A (100) slab of rubidium polyphosphate (P2_1/c) (11.9 Å film) was studied in r2SCAN+D3(BJ)-ATM, where its electron affinity equals 0.66 eV.

Within HSEsol, the (11-20) surface of Sr2FeAuO6 (R-3) (5.6 Å film) (remark: not the ground state; doubtful: this k-mesh is coarse for a metal) is found to have an electron affinity of 5.40 eV.

Within LDA, a (001) slab of aragonite calcium carbonate (Pnma) (15.9 Å film) is found to have an electron affinity of 1.31 eV.

An isolated sheet of CdCl2-type cobalt dichloride (1 layer) was studied in rev-vdW-DF2, where its electron affinity equals 6.27 eV.

A (010) slab of Li2TaO3 (C2/m) (13.2 Å film) was studied in PBEsol, where its electron affinity equals 3.10 eV.

The (11-20) surface of CuInS2 (R3m) (3.9 Å film) was studied in r2SCAN, where its electron affinity equals 3.84 eV. In experiments on CuInS2 (chalcopyrite, I-42d), the electron affinity is 4.04 eV.

The (100) surface of RaAg2SiSe4 (I222) (10.3 Å film) was studied in PBEsol (remark: doubtful: the cells may differ in a second way, such as a distortion that only some of them made, so their differences needn't come from the stated change), where its electron affinity equals 3.92 eV.

Within r2SCAN, the (010) surface of LiSrAs (Pnma) (6.7 Å film) is found to have an electron affinity of 1.94 eV.

Within mBEEF, a (001) slab of KTlCl4 (I4_1/a) (15.1 Å film) is found to have an electron affinity of 5.24 eV.

The (11-20) surface of In2Al2AsSb3 (P3m1) (8.8 Å film) was studied in PBEsol, where its electron affinity equals 3.92 eV.

Within HSEsol, an isolated sheet of ZrTi2SnSe8 is found to have an electron affinity of 5.62 eV.

A (100) slab of BaCaCdPAs (Cmc2_1) (8.7 Å film) was studied in HSEsol, where its electron affinity equals 2.74 eV.